Crystal, Space group, Case, Theory, Remark, Result
single interstitial Ga atom in a-Zr41Si11N48, -, "relaxed from the largest voids, mean over sites", r²SCAN, a learned potential made the glass, atoms-in-molecules (AIM) charge on Ga in its relaxed site -0.56 e; V_Bader(Ga) at the energy minimum 21.8 Å³; atomic magnetic moment of Ga at a local energy minimum 0 μB; nearest-neighbour distance from Ga at its equilibrium position 2.26 Å
Ga on W's site in amorphous W64B20N16, -, mean over sites, r²SCAN, a learned potential made the glass, q_Bader(Ga) 0.31 e; atoms-in-molecules (AIM) volume of Ga 12.0 Å³; magnetic moment on Ga 0 μB; shortest interatomic distance from Ga 2.27 Å
beta-Ga2O3, C2/m, "chromium at the gallium position, charge +3, on the Ga site with 4 O at 1.84 to 1.87 Å, atom: Ga with 6 O at 1.88 to 2.37 Å, 3.6 Å from the defect", r²SCAN, -, ground-state Bader charge of Ga 1.99 e; Bader charge difference Δq of Ga (defective minus pristine crystal) -0.01 e
GaP, -, "zinc at the gallium position paired with nitrogen at the phosphorus position, charge -1, atom: Ga with 1 N at 2.01 Å and 3 P at 2.40 to 2.41 Å, 2.0 Å from the defect", r²SCAN, -, ground-state Bader charge of Ga 0.99 e; Bader charge difference Δq of Ga (defective minus pristine crystal) 0.19 e
Ti3SiC2, P63/mmc, gallium diffusing interstitially, r²SCAN, -, "Q_B(Ga, TS) from Bader charge analysis -0.69 e; Ga magnetic moment at the saddle point 0 μB; relaxation volume at the saddle point 12.1 Å³; shortest Ga–Si separation in the transition-state geometry 2.35 Å; shortest Ga–Ti separation in the transition-state geometry 2.63 Å"
GaAs, -, "gallium antisite on the arsenic site paired with carbon at the arsenic position, charge +1, atom: Ga with 4 Ga at 2.41 to 2.73 Å, part of the defect", r²SCAN, the ground state's spin is unsure, ground-state Bader charge of Ga 0.03 e
bare (100) face of TiN, -, "Ga atom (in ClGa; bonded to Cl) of reacted GaCl3 (split into ClGa (on Ti) and 2 × Cl (on Ti)), coverage 0.86 per nm²", r²SCAN on r²SCAN+rVV10 geometries, other products may be lower, ground-state Bader charge of Ga 0.69 e; Bader charge of Ga with the core hole (hole charge included) 0.90 e; adsorbate Bader electron gain in the core-hole state (overstates charge transfer) 0.66
bare a-Al2O3, -, "Ga atom (bonded to 2 C, and to O of the surface) of intact adsorbed GaMe3, coverage 0.90 per nm²", r²SCAN on r²SCAN+rVV10 geometries, "one small patch, and a learned potential made the glass; partly dissociated, with a bond stretched by over 18%; at best metastable, as a reacted form is lower", ground-state Bader charge of Ga 1.40 e; Bader charge of Ga with the core hole (hole charge included) 1.68 e; adsorbate Bader electron gain in the core-hole state (overstates charge transfer) 0.16